Relaxed structures from a DFT study of the reaction GeH3SiH3(g) + H* → GeH3* + SiH4(g) (exchange with a surface group; the molecule's Ge atom gives one of its own H atoms to the leaving group, and takes the surface's) at a surface Ge atom on H-covered Ge(111)

They can include metastable forms and reference structures, such as a clean host or a free molecule. Learned potentials proposed many of the starting structures, and made any amorphous part.

A slab (Ge73H24Si), relaxed in r2SCAN+rVV10 with the first 27 atoms held:
98
Lattice="12.0007 0 0 -6.0004 10.3929 0 0 0 32.5" pbc="T T F"
H 0 0 6
H 4 0 6
H 8.001 0 6
H -2 3.464 6
H 2 3.464 6
H 6 3.464 6
H -4 6.929 6
H 0 6.929 6
H 4 6.929 6
Ge 0 0 7.54
Ge 4 0 7.54
Ge 8.001 0 7.54
Ge -2 3.464 7.54
Ge 2 3.464 7.54
Ge 6 3.464 7.54
Ge -4 6.929 7.54
Ge 0 6.929 7.54
Ge 4 6.929 7.54
Ge 0 2.309 8.357
Ge 4 2.309 8.357
Ge 8.001 2.309 8.357
Ge -2 5.774 8.357
Ge 2 5.774 8.357
Ge 6 5.774 8.357
Ge -4 9.238 8.357
Ge 0 9.238 8.357
Ge 4 9.238 8.357
Ge 0.002 2.309 10.794
Ge 4.003 2.309 10.794
Ge 8.003 2.308 10.794
Ge -1.998 5.772 10.794
Ge 2.002 5.773 10.795
Ge 6.003 5.773 10.794
Ge -3.998 9.236 10.793
Ge 0.003 9.237 10.795
Ge 4.002 9.237 10.795
Ge 2.004 1.152 11.608
Ge 6.005 1.153 11.612
Ge 10.004 1.152 11.612
Ge 0.004 4.618 11.613
Ge 4.005 4.617 11.612
Ge 8.004 4.617 11.612
Ge -1.996 8.081 11.611
Ge 2.003 8.081 11.613
Ge 6.005 8.081 11.61
Ge 2.006 1.149 14.052
Ge 6.007 1.152 14.059
Ge 10.006 1.151 14.058
Ge 0.006 4.617 14.059
Ge 4.007 4.616 14.058
Ge 8.006 4.616 14.058
Ge -1.995 8.08 14.057
Ge 2.005 8.08 14.06
Ge 6.007 8.08 14.055
Ge -1.993 3.46 14.875
Ge 2.008 3.456 14.868
Ge 6.008 3.46 14.878
Ge -3.993 6.924 14.876
Ge 0.005 6.926 14.881
Ge 4.01 6.926 14.874
Ge -5.992 10.389 14.873
Ge -1.994 10.389 14.873
Ge 2.008 10.389 14.878
Ge -1.991 3.459 17.316
Ge 2.009 3.451 17.306
Ge 6.009 3.459 17.32
Ge -3.992 6.924 17.317
Ge 0.004 6.928 17.324
Ge 4.015 6.926 17.314
Ge -5.991 10.388 17.314
Ge -1.993 10.39 17.313
Ge 2.009 10.388 17.321
Ge 0.01 2.303 18.099
Ge 4.01 2.304 18.101
Ge 8.012 2.304 18.102
Ge -1.993 5.766 18.102
Ge 2.013 5.763 18.068
Ge 6.012 5.768 18.103
Ge -3.99 9.233 18.098
Ge 0.007 9.239 18.103
Ge 4.013 9.234 18.1
H 0.016 2.303 19.641
H 4.006 2.303 19.643
H 8.017 2.303 19.644
H 2.025 5.736 19.609
H -1.999 5.76 19.644
H 6.014 5.77 19.645
H -3.986 9.234 19.641
H 4.027 9.235 19.641
H -0.004 9.254 19.644
H 0.061 6.791 21.232
H 2.166 7.966 21.158
H 1.742 3.815 21.638
H 3.884 5.031 21.656
Si 1.337 7.026 21.954
Ge 2.494 4.977 22.281
H 1.032 7.659 23.263
H 2.656 4.669 23.768

A slab (Ge73H24Si), relaxed in r2SCAN+rVV10 with the first 27 atoms held:
98
Lattice="12.0007 0 0 -6.0004 10.3929 0 0 0 32.5" pbc="T T F"
H 0 0 6
H 4 0 6
H 8.001 0 6
H -2 3.464 6
H 2 3.464 6
H 6 3.464 6
H -4 6.929 6
H 0 6.929 6
H 4 6.929 6
Ge 0 0 7.54
Ge 4 0 7.54
Ge 8.001 0 7.54
Ge -2 3.464 7.54
Ge 2 3.464 7.54
Ge 6 3.464 7.54
Ge -4 6.929 7.54
Ge 0 6.929 7.54
Ge 4 6.929 7.54
Ge 0 2.309 8.357
Ge 4 2.309 8.357
Ge 8.001 2.309 8.357
Ge -2 5.774 8.357
Ge 2 5.774 8.357
Ge 6 5.774 8.357
Ge -4 9.238 8.357
Ge 0 9.238 8.357
Ge 4 9.238 8.357
Ge 0.001 2.308 10.795
Ge 4.003 2.308 10.795
Ge 8.002 2.308 10.794
Ge -1.998 5.772 10.794
Ge 2.002 5.772 10.795
Ge 6.003 5.772 10.794
Ge -3.998 9.235 10.793
Ge 0.002 9.236 10.795
Ge 4.001 9.237 10.795
Ge 2.004 1.151 11.607
Ge 6.005 1.152 11.613
Ge 10.003 1.152 11.613
Ge 0.003 4.617 11.612
Ge 4.004 4.617 11.612
Ge 8.004 4.616 11.612
Ge -1.996 8.08 11.612
Ge 2.003 8.081 11.614
Ge 6.004 8.081 11.609
Ge 2.005 1.148 14.05
Ge 6.007 1.15 14.06
Ge 10.004 1.15 14.06
Ge 0.005 4.616 14.058
Ge 4.007 4.615 14.058
Ge 8.006 4.615 14.058
Ge -1.994 8.078 14.058
Ge 2.004 8.08 14.062
Ge 6.006 8.08 14.054
Ge -1.993 3.46 14.876
Ge 2.007 3.454 14.866
Ge 6.008 3.459 14.877
Ge -3.995 6.924 14.873
Ge 0.006 6.924 14.882
Ge 4.009 6.925 14.873
Ge -5.993 10.389 14.872
Ge -1.995 10.387 14.872
Ge 2.007 10.387 14.886
Ge 2.009 3.449 17.303
Ge -1.991 3.459 17.318
Ge 6.009 3.458 17.318
Ge -3.994 6.924 17.313
Ge 0.006 6.924 17.327
Ge 4.013 6.925 17.314
Ge -5.992 10.389 17.312
Ge -1.994 10.386 17.311
Ge 2.008 10.387 17.331
Ge 0.011 2.303 18.1
Ge 4.009 2.301 18.096
Ge 8.011 2.306 18.105
Ge -1.996 5.767 18.101
Ge 2.015 5.757 18.074
Ge 6.01 5.767 18.1
Ge -3.993 9.232 18.098
Ge 0.003 9.234 18.107
Ge 4.015 9.232 18.104
H 0.021 2.3 19.643
H 4.004 2.297 19.638
H 8.018 2.318 19.647
H 2.041 5.726 19.612
H -2.011 5.768 19.642
H 6.011 5.769 19.642
H -3.992 9.232 19.64
H -0.02 9.243 19.648
H 4.039 9.233 19.645
H 1.948 8.014 20.893
H -0.191 5.189 21.407
H 1.979 4.162 21.657
Si 1.051 5.173 22.221
Ge 2.038 7.326 22.252
H 3.512 7.243 22.638
H 1.332 8.211 23.276
H 0.708 4.779 23.612

A slab (Ge73H24Si), relaxed in r2SCAN+rVV10 with the first 27 atoms held:
98
Lattice="12.0007 0 0 -6.0004 10.3929 0 0 0 32.5" pbc="T T F"
H 0 0 6
H 4 0 6
H 8.001 0 6
H -2 3.464 6
H 2 3.464 6
H 6 3.464 6
H -4 6.929 6
H 0 6.929 6
H 4 6.929 6
Ge 0 0 7.54
Ge 4 0 7.54
Ge 8.001 0 7.54
Ge -2 3.464 7.54
Ge 2 3.464 7.54
Ge 6 3.464 7.54
Ge -4 6.929 7.54
Ge 0 6.929 7.54
Ge 4 6.929 7.54
Ge 0 2.309 8.357
Ge 4 2.309 8.357
Ge 8.001 2.309 8.357
Ge -2 5.774 8.357
Ge 2 5.774 8.357
Ge 6 5.774 8.357
Ge -4 9.238 8.357
Ge 0 9.238 8.357
Ge 4 9.238 8.357
Ge 0.001 2.308 10.795
Ge 4.001 2.308 10.794
Ge 8.001 2.308 10.794
Ge -1.998 5.772 10.795
Ge 2.001 5.772 10.795
Ge 6 5.771 10.794
Ge -3.998 9.238 10.795
Ge 0.001 9.237 10.794
Ge 4.001 9.237 10.794
Ge 2.003 1.154 11.613
Ge 6.003 1.152 11.611
Ge 10.002 1.153 11.61
Ge 0.004 4.616 11.614
Ge 4.001 4.615 11.613
Ge 8.003 4.617 11.61
Ge -1.997 8.081 11.61
Ge 2.002 8.081 11.61
Ge 6.003 8.08 11.605
Ge 6.005 8.078 14.048
Ge 2.004 1.155 14.06
Ge 6.004 1.151 14.057
Ge 10.003 1.152 14.055
Ge 0.006 4.615 14.061
Ge 4.002 4.613 14.06
Ge 8.004 4.616 14.055
Ge -1.996 8.08 14.056
Ge 2.003 8.08 14.056
Ge -1.996 3.461 14.873
Ge 2.005 3.461 14.893
Ge 6.006 3.46 14.874
Ge -3.995 6.925 14.872
Ge 0.005 6.924 14.875
Ge 4.007 6.925 14.866
Ge -5.995 10.385 14.863
Ge -1.995 10.388 14.873
Ge 2.005 10.388 14.874
Ge -1.997 3.46 17.313
Ge 2.006 3.461 17.343
Ge 6.007 3.459 17.314
Ge -3.995 6.924 17.313
Ge 0.005 6.925 17.316
Ge 4.009 6.925 17.304
Ge -1.995 10.387 17.313
Ge 2.006 10.387 17.315
Ge 6.005 10.382 17.299
Ge -0.002 2.291 18.086
Ge 4.014 2.299 18.104
Ge 8.007 2.303 18.098
Ge -1.995 5.769 18.098
Ge 2.011 5.781 18.099
Ge 6.007 5.769 18.095
Ge -3.995 9.233 18.094
Ge 0.006 9.233 18.098
Ge 4.009 9.231 18.092
H -0.034 2.24 19.625
H 4.04 2.283 19.646
H 8.011 2.303 19.641
H -2.003 5.771 19.64
H 2.033 5.826 19.639
H 6.007 5.77 19.637
H -4 9.236 19.637
H 0.007 9.232 19.64
H 4.018 9.229 19.634
H 2.105 3.404 20.984
H -0.073 4.553 21.134
Ge 0.982 3.798 21.938
H -0.44 0.927 21.966
Si 0.059 1.887 22.983
H 1.56 4.756 22.978
H 1.097 1.217 23.805
H -1.067 2.283 23.863
